{"compound": "rock-salt MgO", "system": "(001) film at +1% biaxial strain, space group I4/mmm, pseudocubic axes a ≤ b", "method": "PBEsol", "remark": "the same calculation in PBEsol on the r2SCAN+rVV10 structure missed its lab check", "optical relative permittivity parallel to a": 3.21, "bb component of the electronic dielectric tensor": 3.21, "ε^∞_cc": 3.17}